First-principles data

PBEsol ΔSCF on r²SCAN+rVV10 geometries run on 0.25 ML O(hcp)/Ru(0001)-(2×2), surface Ru atom (bonded to 9 Ru, and to N of the adsorbate; 1.1 Å below the adsorbate-free surface's top heavy atom; one of 2 alike) beside intact adsorbed Zr(NMe2)4, surface coverage 0.99 nm⁻² (remark: its lab check passed, but had no case like this) finished: core-level Ru 3d5/2 binding energy (from the Fermi level, calibrated to one measured line) = 279.74 eV, core-level Ru 3d5/2 binding-energy shift (relative to the substrate's own line) = -0.25 eV